Simulation summary

[PET-OMat-S+D3(BJ) (machine-learned potential)] AlScY4N6 [C2/m, no. 12] (remark: doubtful: the cell and its end members may not have kept one structure): energy of mixing from Y2ScN3 and Y2AlN3 in the Immm structure = 17.41 meV/atom